Task: estimate the LAK result for a neutral Ge vacancy (V_Ge) (site 4 of 5) in ordered Sn₀.₁₂₅Ge₀.₆₂₅Si₀.₂₅ (P3m1, No. 156) (32-atom cell).
Answer: DOS near EF (about ±0.4 eV) 0.184 states/eV per atom

Task: estimate the r2SCAN result for a (100) film of Hf4PtCd (about 12 Å thick ({001} on the underlying tetragonal axes), with Zr for the outermost Hf).
Answer: work function φ 4.04 eV

Task: estimate the r2SCAN+rVV10 result for a Nb substitutional on Mo (Nb_Mo) (next to 6 S) in ordered MoS₁.₅Te₀.₅ (P3m1, No. 156) (1 in 8) (remark: doubtful: it includes the strain energy of another functional's geometry).
Answer: substitution energy -1.14 eV

Task: estimate the EAM (force field) result for NiAg₂Cu₃ (C2/m, No. 12).
Answer: volume 13.9 Å³ per atom

In the lab, the (110) surface of GaAs (F-43m) shows an ionisation energy of 5.5 eV (zinc blende, single crystal, (110) face, cleaved in UHV).
Q: What does PBE give for the (110) facet of gallium arsenide (GaAs) (14.3 Å film)?
A: The valence band maximum below the vacuum level is 4.89 eV.

Task: estimate the r2SCAN result for the (100) facet of ordered Sn₀.₅Ge₀.₅O₂ (P4̄2₁m, No. 113) (4.6 Å film).
Answer: valence band maximum below the vacuum level 8.84 eV

In the lab, InSb (phase not stated) shows an electron affinity of 4.59 eV (77 K).
Task: estimate the r2SCAN result for the (101̄0) facet of wurtzite indium antimonide (12.0 Å film).
Answer: electron affinity χ 3.87 eV

Task: estimate the PBEsol result for ZrFe₆SiGe₅ (P6̄m2, No. 187).
Answer: E_f -0.40 eV/atom